Q: What does evGW@r²SCAN give for BaHfAs2O8 (C2/m)?
A: The calculated smallest direct gap is 7.798 eV.

Q: What does HSEsol give for GeC (P-6m2) (-3% biaxial strain in the (0001) plane, other dimensions held)?
A: The calculated smallest direct gap is 3.064 eV.

Task: estimate the GGA-PBEsol result for lutetium orthoniobate (#63).
Answer: calculated smallest direct gap 4.188 eV

Q: What does r2SCAN meta-GGA give for the yttrium gallium aluminum nitride YGa$_{4}$AlN$_{6}$ (#156)?
A: The calculated smallest direct gap is 2.337 eV.

Q: What does r2SCAN meta-GGA give for SnGe7Si4 (P1)?
A: The calculated smallest direct gap is 0.599 eV.

Task: estimate the PBE0 result for the calcium magnesium selenide CaMgSe$_{2}$ (#166).
Answer: calculated smallest direct gap 4.247 eV

Task: estimate the HSE06 hybrid DFT result for TiSiC$_{2}$ (#160).
Answer: calculated smallest direct gap 2.216 eV

Task: estimate the HSE06+D3 result for CTe2 (Pa-3).
Answer: calculated smallest direct gap 2.211 eV

Q: What does DFT-LDA give for the lead tin sulfide PbSnS$_{2}$ (#38)?
A: The calculated smallest direct gap is 0.565 eV.

Q: What does TASK give for ordered PbS$_{0.25}$Se$_{0.75}$ (#160)?
A: The calculated smallest direct gap is 2.563 eV.

Q: What does r²SCANh give for PbClI (#156)?
A: The calculated smallest direct gap is 3.560 eV.

Task: estimate the TPSSh result for the barium magnesium lanthanum oxide BaMgLa$_{2}$O$_{5}$ (#71).
Answer: calculated smallest direct gap 3.779 eV

Task: estimate the AM05 result for the tin cadmium sulfide SnCdS$_{2}$ (#156).
Answer: calculated smallest direct gap 1.042 eV

Q: What does r²SCAN0 give for Al$_{2}$NP (#31) (+3% biaxial (001) strain at constant perpendicular cell length)?
A: The calculated smallest direct gap is 1.867 eV.

Task: estimate the BLYP+U result for Cu$_2$ScLaO$_2$Te$_2$ (P4mm).
Answer: calculated smallest direct gap 0.737 eV

Q: What does GGA-PBEsol give for the cesium sodium osmium oxide CsNaOsO$_{4}$ (#82) (constrained to the RbNaOsO$_{4}$ lattice)?
A: The calculated smallest direct gap is 1.355 eV.

Task: estimate the DD-r²SCANH result for ordered Sc$_{0.5}$Al$_{0.5}$N (#166) ([1$\bar{1}$00]–[11$\bar{2}$0] shear strain: +6.75%).
Answer: calculated smallest direct gap 3.718 eV

Task: estimate the GW (G0W0@r²SCAN) result for tetradymite-type Bi$_{2}$Te$_{2}$Se ([11$\bar{2}$0]–[1$\bar{1}$00] shear strain: +1.8%).
Answer: calculated smallest direct gap 0.653 eV
Experimentally, Bi2Te2Se (R-3m) has a band gap of 0.3 eV (n-type).

Q: What does DD-RSH-CAM+SOC give for the cadmium thorium sulfide Cd$_{2}$ThS$_{4}$ (#65) (constrained to the Ca$_{2}$ThS$_{4}$ lattice)?
A: The calculated smallest direct gap is 1.493 eV.

Task: estimate the HSE06 hybrid DFT result for Ga3AlP4 (P3m1) (on the lattice of Ga3AlAs4).
Answer: calculated smallest direct gap 1.868 eV

Q: What does PBE0-1/3 give for 10H-SiC (P3m1) (-0.5% uniaxial strain along [0001])?
A: The calculated smallest direct gap is 5.515 eV.
Experiment gives unstrained SiC (cubic, F-43m) a smallest direct gap of 6.0 eV (300 K).

Q: What does r2SCAN meta-GGA give for ordered Ba$_{1.5}$Sr$_{0.5}$GeSe$_{4}$ (#6)?
A: The calculated smallest direct gap is 1.944 eV.

Q: What does HSE06 hybrid DFT give for the cadmium tin oxide Cd$_{2}$Sn$_{3}$O$_{8}$ (#12)?
A: The calculated smallest direct gap is 2.924 eV, the shear modulus (Hill average) is 39.78 GPa, the Young's modulus (Hill average) is 107.5 GPa, the Poisson's ratio (Hill average) is 0.351, the longitudinal speed of sound in a polycrystal is 5.105 km/s and the transverse speed of sound in a polycrystal is 2.448 km/s.

Q: What does GGA-PBEsol give for Cd$_{4}$PbS$_{3}$Te$_{2}$ (#160)?
A: The calculated smallest direct gap is 0.249 eV.

Task: estimate the GFN1-xTB (tight binding) result for the lithium silver iodide LiAg$_{3}$I$_{4}$ (#121) (+3% (001) biaxial strain).
Answer: calculated smallest direct gap 2.839 eV

Q: What does HSE06 hybrid DFT give for ordered Mg$_{0.25}$Hg$_{0.75}$S (#115)?
A: The calculated smallest direct gap is 1.174 eV.

Q: What does GGA-PBEsol give for LiGeF3 (R3m)?
A: The calculated smallest direct gap is 4.838 eV.

Q: What does HSE06 hybrid DFT give for the copper tin gallium oxide CuSn$_{2}$GaO$_{4}$ (#12)?
A: The calculated smallest direct gap is 2.388 eV.

Task: estimate the HSE06 hybrid DFT result for Ga3Al2P2Sb3 (R3m) (+4.5% shear strain between [11-20] and [1-100]).
Answer: calculated smallest direct gap 0.583 eV, energy relative to the unstrained cell 7.062 meV/atom and shear stress 1.984 GPa

Task: estimate the mBJ result for the indium bismuth chloride InBiCl$_{6}$ (#149).
Answer: calculated smallest direct gap 4.736 eV

Q: What does DD-RSH-CAM give for the indium hafnium oxide In$_{4}$HfO$_{8}$ (#12)?
A: The calculated smallest direct gap is 4.585 eV.

Task: estimate the HSE06 hybrid DFT result for Na$_{2}$SrGeCl$_{6}$ (#146) (constrained to the Ag$_{2}$SrGeCl$_{6}$ lattice).
Answer: calculated smallest direct gap 5.105 eV